[DFT-r2SCAN] BaPbSn2O6 [No. 25], -4.5% isotropic strain within the (010) plane: longest distance from Pb to its first shell of neighbours = 2.664 Å, strain normal to the (010) plane = 3.281 %
[r2SCAN+rVV10] In2PbCl2Br2 [No. 12], -1.2% isotropic strain within the (001) plane: longest distance from Pb to its first shell of neighbours = 3.010 Å, strain normal to the (001) plane = 1.534 %